Calculated properties

N2OSi2 (Cmc21, no. 36), pressurized to 5 GPa by DFT (PBEsol) → longest O bond length in the first coordination shell 1.628 Å, change in cell volume -4.347 %
CGeHf2 (Imm2, no. 44) by MACE-MPA-0 (machine-learned potential) → average volume per atom 15.0 Å3/atom
WMoS3Se, sheet by r2SCAN meta-GGA → unit-cell edge length a 3.218 Å, lattice parameter b 5.567 Å, mean nearest-neighbour (NN) spacing 2.423 Å, thickness t measured between outermost atomic centres 3.263 Å, shortest Mo nearest-neighbour distance 2.406 Å, longest Mo bond length in the first coordination shell 2.535 Å
Al3PAs2 (P3m1) by GFN1-xTB (tight binding) (remark: without LO-TO splitting) → ω_max(Γ) 408 cm-1
O6PbSnSr2 (Pmm2, no. 25) by DFT (PBEsol) → calculated band gap Eg 0.00 eV
η-CFe3W3 by DFT (PBE) → average volume per atom 12.1 Å3/atom
ordered Ga0.5Al0.5N (P3m1, no. 156), -0.8% (10-10) biaxial strain by PET-MAD-S 1.6 (machine-learned potential) → strain energy 1.711 meV atom⁻¹, mean in-plane stress (negative in compression) -3.223 GPa
CdMn5Te6 (C2/m, no. 12) by MACE-MPA-0 (machine-learned potential) (remark: doubtful: it relaxed to a cell whose proportions differ from the given one's by over 8%) → wavenumber of the lowest-lying optical phonon at the Brillouin zone centre (negative if imaginary) 44.57 cm-1